Task: estimate the CCSD(T)//ωB97X-D3(BJ) result for gaseous MoCl2Br3 (name: tribromodichloromolybdenum) (remark: not checked against measurements).
Answer: E(neutral) − E(anion) with both at the neutral equilibrium geometry 3.53 eV, adiabatic electron affinity (AEA) 4.23 eV and first VDE of the corresponding monoanion 4.24 eV

Task: estimate the r2SCAN with HSE06 band edges result for Re on the Si site in sinoite (Si2ON2) (remark: a charge may not be stable; the carriers may be the host's own; a further charge may be stable).
Answer: lowest charge state that is stable -4 e

Q: What does r2SCAN-D4/SMD//B3LYP-D4 give for the HF2⁻-induced Si-Si cleavage of Si(OSiH3)2(SiH3)-SiH3 in water (a cluster model of the Si side of the Si/native oxide interface) (microsolvated by 3 extra waters, 1 mol/L etchant, associative route) (remark: this method missed its lab check)?
A: The product-complex free energy at 25 °C, referenced to the free reactants is -112.7 kJ/mol.

Q: What does r2SCAN with half a core hole give for an O atom (neighbours Ga at 1.87 Å (which has 4 O), Zn at 1.99 Å (4 O), Zn at 2.07 Å (4 O), Zn at 2.15 Å (6 O)) in melt-quenched amorphous InGaZnO4 (quench rate 270 K/ps) (defect-free, melt-quenched sample 4, broadened by 1 eV, energy scale aligned to the experimental peak of ZnO) (remark: such values missed their lab check; a learned potential made the glass)?
A: The oxygen K-edge XAS onset (0.25 Mb cross-section threshold) is 532.36 eV, the centroid energy of the O K-edge absorption spectrum between 528 and 548 eV is 538.80 eV, the O K-edge NEXAFS peak position (1st of 3) is 535.4 eV, the O K-edge absorption peak energy (2nd of 3 peaks) is 537.7 eV and the oxygen K-edge NEXAFS peak position (3rd peak out of 3) is 546.2 eV.